When the Mn_Si substitutional defect at the (011) twin boundary in C54-type TiSi₂ (solute coverage of one atom per 1.13 nm², a < b < c setting) is calculated with DFT (PBEsol) (remark: not checked against measurements), the solute binding energy at the most stable site relative to a substitutional site in bulk TiSi₂, negative if bound is -0.54 eV.